DFT (r2SCAN) run on KHf2Se6 (space group Immm) finished: E_f = -1.30 eV per atom